{"compound": "Fe5Pb", "space_group": "P-3m1", "method": "PBEsol", "incompressibility [GPa]": 154}
{"compound": "K2ZnCdSTe2", "space_group": "Cm", "method": "TM", "calculated electronic band gap [eV]": 1.79}
{"compound": "greenockite (CdS)", "system": "uniaxially strained by +2% along [0001]", "observed": "unstrained CdS (greenockite, P63mc): band gap 2.4 eV", "method": "WC", "calculated min. direct gap [eV]": 0.938}
{"compound": "L12 CrPt3", "space_group": "Pm-3m", "method": "PBEsol", "softest optical mode frequency at q = 0 (negative if unstable) [cm⁻¹]": 125.5}
{"compound": "chalcopyrite CuGaSe2", "system": "uniaxially strained by -1.6% along [100]", "observed": "unstrained CuGaSe2 (I-42d): band gap 1.68 eV (bulk)", "method": "HSE06", "calculated min. direct gap [eV]": 1.379, "E_strained − E_unstrained [meV/atom]": 0.952, "longitudinal stress in uniaxial tension (+) or compression (−) [GPa]": -0.848}
{"compound": "FeAl2", "space_group": "Fddd", "method": "HSE06", "calculated electronic band gap [eV]": 0.79}
{"compound": "CoNiGe2Si2", "space_group": "R-3m", "method": "SevenNet-0 (machine-learned potential)", "formation enthalpy [eV atom⁻¹]": -0.32}
{"compound": "FrRuF6", "space_group": "R-3", "method": "HSE06", "remark": "without LO-TO splitting", "highest phonon wavenumber at q = 0 (without LO–TO splitting) [cm⁻¹]": 669}
{"compound": "Na6OTe2", "space_group": "P-3m1", "method": "r²SCAN", "directionally averaged lattice thermal conductivity κL at 300 K [W m⁻¹ K⁻¹]": 1.004, "lattice contribution to the thermal conductivity normal to the c axis at 300 K [W m⁻¹ K⁻¹]": 0.921, "c-axis lattice thermal conductivity at 300 K [W m⁻¹ K⁻¹]": 1.171, "isotopically pure lattice thermal conductivity κ_pure at 300 K, averaged over x, y and z [W m⁻¹ K⁻¹]": 1.006}
{"compound": "Li2H4O2BrI", "space_group": "Pmm2", "method": "LDA", "calculated electronic band gap [eV]": 3.89}
{"compound": "NaAlS2", "space_group": "P-4m2", "method": "GAM", "remark": "doubtful", "directionally averaged hole effective mass (harmonic mean) [m_e]": 1.601}
{"compound": "Na2S3", "space_group": "Fdd2", "method": "HSE06", "calculated electronic band gap [eV]": 2.95}